Simulation summary

HSE06+BSE predicts that monoclinic AlScLu₂O₆ [C2/m, monoclinic] has a refractive index at 589 nm with excitons of 2.130.

HSE06+BSE gives thortveitite-type indium disilicate a refractive index at 589 nm with excitons of 1.893.

G0W0+BSE gives SiGe5N8 [Pm] a refractive index at 589 nm with excitons of 2.118.

HSE06+BSE predicts that β-yttrium disilicate [C2/m, monoclinic] (under 3 GPa pressure) has a refractive index at 589 nm with excitons of 1.847. When Y2Si2O7 (phase not stated) at ambient pressure is measured, the refractive index is 1.738 (at 589 nm, middle principal value).

HSE06+BSE gives cubic Al₄CdZnO₈ [F4̄3m, cubic] (under 8 GPa pressure) a refractive index at 589 nm with excitons of 1.866.

G0W0+BSE predicts that tetragonal SnMg₂SiN₄ [I4̄, tetragonal] ((001) plane strained biaxially by -1.5%) has a refractive index at 589 nm with excitons of 2.268.

HSE06+BSE predicts that orthorhombic Ge₂N₂O [Cmc2₁, orthorhombic] (+1.5% [100] uniaxial strain, lateral dimensions fixed) has a refractive index at 589 nm with excitons of 2.089. In the lab, Ge2N2O (phase not stated) shows a refractive index of 1.8 (film, GeO2 layer nitrided by long ammonia anneal).

HSE06+BSE gives Ruddlesden-Popper strontium orthostannate [I4/mmm, tetragonal] (uniaxial strain ε = -2% along [110]) a refractive index at 589 nm with excitons of 2.020.

HSE06+BSE predicts that BaSrGa2H10 [Imm2] has a refractive index at 589 nm with excitons of 2.248.

HSE06+BSE predicts that orthorhombic AuLaO₂ [Pnnm, orthorhombic] ((010) plane strained biaxially by +0.5%) has a refractive index at 589 nm with excitons of 2.519.

HSE06+BSE predicts that bridgmanite (MgSiO3) [Pnma] has a refractive index at 589 nm with excitons of 1.793. In experiments on it, the refractive index is 1.722 (orthorhombic perovskite, single crystal, at 589 nm, least principal value).

HSE06+BSE gives cubic Cs₃SO₄H [P4̄3m, cubic] a refractive index at 589 nm with excitons of 1.771.

HSE06+BSE gives orthorhombic Sr₂BaS₃ [Immm, orthorhombic] a refractive index at 589 nm with excitons of 2.353.

HSE06+BSE predicts that ZnWO4 [P2/c] has a refractive index at 589 nm with excitons of 2.352. Experimentally, ZnWO4 (P2/c) has a refractive index of 2.2.

HSE06+BSE gives cubic GeHfO₃ [Pm3̄m, cubic] (under 9 GPa pressure) a refractive index at 589 nm with excitons of 2.969.

HSE06+BSE predicts that Li2MgSiS4 [I-4] (+2% biaxial strain in the (001) plane) has a refractive index at 589 nm with excitons of 2.255.

HSE06+BSE gives trigonal Zn₂PbSrO₂S₂ [P3m1, trigonal] a refractive index at 589 nm with excitons of 2.667.

G0W0+BSE gives K2TaNbO6 [Cm] a refractive index at 589 nm with excitons of 2.352. Experiment gives KTa0.5Nb0.5O3 (alloy) a refractive index of 2.275 (film, at 488 nm).

G0W0+BSE predicts that tetragonal GeSe₂ (germanium diselenide) [I4̄2d, tetragonal] has a refractive index at 589 nm with excitons of 2.696. In experiments on GeSe2 (phase not stated), the refractive index is 3.32 (at 589 nm, greatest principal value).

G0W0+BSE predicts that B1 magnesium oxide has a refractive index at 589 nm with excitons of 1.749. In the lab, MgO (Fm-3m) shows a refractive index of 1.736 (visible spectrum).

HSE06+BSE gives La2Y3LuO9 [P3m1] (-1.6% biaxial strain in the (10-10) plane) a refractive index at 589 nm with excitons of 2.151.

G0W0+BSE predicts that Mg2ZnSe2Te [I-4m2] has a refractive index at 589 nm with excitons of 2.476.

HSE06+BSE predicts that Y3GaO6 [Cmc21] (+2.4% uniaxial strain along [100]) has a refractive index at 589 nm with excitons of 2.052.

HSE06+BSE gives monoclinic SnZnY₂O₆ [C2/m, monoclinic] a refractive index at 589 nm with excitons of 2.057.

HSE06+BSE predicts that orthorhombic AgAlS₂ (silver aluminum sulfide) [Pna2₁, orthorhombic] has a refractive index at 589 nm with excitons of 2.520. Experimentally, AgAlS2 (chalcopyrite, I-42d) has a refractive index of 2.3.

HSE06+BSE predicts that ilmenite-type calcium stannate (+1.5% [0001]/[11̄00] shear strain) has a refractive index at 589 nm with excitons of 2.012.

HSE06+BSE gives antipolar orthorhombic hafnium oxide a refractive index at 589 nm with excitons of 2.226. As measured, HfO2 (phase not stated) has a refractive index of 1.95 (infrared).

HSE06+BSE gives rhombohedral Ga₂ScBN₄ [R3m, rhombohedral] a refractive index at 589 nm with excitons of 2.513.

HSE06+BSE predicts that monoclinic Zr₃Pb₂O₈ [C2/m, monoclinic] ((010) plane strained biaxially by +1.5%) has a refractive index at 589 nm with excitons of 2.284.

G0W0+BSE predicts that GaSiO3 [P-31m] (+2.25% shear strain between [1-100] and [0001]) has a refractive index at 589 nm with excitons of 1.826.

HSE06+BSE gives tetrarooseveltite (bismuth arsenate) a refractive index at 589 nm with excitons of 2.336. In experiments on it, the refractive index is 2.2 (tetrarooseveltite, scheelite type, at 589 nm, mean index).